DFT results

glassy InGaZnO4, O atom (bonded to 2 In and 1 Ga; 2.95 Å from the defect) at an O vacancy holding two H (charge +2; as one H on metal and a hydroxyl; the missing O was bonded to 3 In and 1 Zn; nearest metals Zn at 1.7 Å, In at 2.2 Å, In at 2.3 Å, In at 2.5 Å and Zn at 3.0 Å) / r2SCAN (remark: such values missed their lab check; a learned potential made the glass) / quadrupole coupling C_Q of ¹⁷O: 4.23 MHz / field-gradient asymmetry η: 0.45